Calculated properties

| formula | symmetry | case | theory | remark | formation energy from the elements [eV atom⁻¹] |
|---|---|---|---|---|---|
| Ti15In6Bi2As | Fmmm | - | PET-OMAD-S (machine-learned potential) | - | -0.2 |
| MoFePtNi | I$\bar{4}$m2 | - | r2SCAN | doubtful | -0.1 |
| PbBrI | P-62m | - | r2SCAN-L | - | -1.0 |
| MgCd2STeSe | C2/c | - | LDA | - | -0.7 |
| Y$_2$Sc$_2$Ag$_7$Hg | P1 | - | PBEsol | - | -0.4 |
| HfMoO4 | I41/amd | - | r2SCAN | - | -2.8 |
| KHoS2 | R-3m | - | r2SCAN | not the ground state | -2.2 |
| TiAsS$_4$ | P2/m | - | r2SCAN+D3(BJ) | - | -0.8 |
| TiZn6 | R-3m | - | HSE06 | doubtful: it includes the strain energy of another functional's geometry | -0.1 |
| Cd$_2$HgSeTe$_2$ | Cmc2$_1$ | - | r2SCAN | - | -0.5 |
| GeSbTe$_3$ | P2$_1$/m | free-standing 2D crystal, 1 layer | rVV10 | - | 0.0 |
| La$_6$AgAu$_3$ | Amm2 | - | PBEsol | - | -0.5 |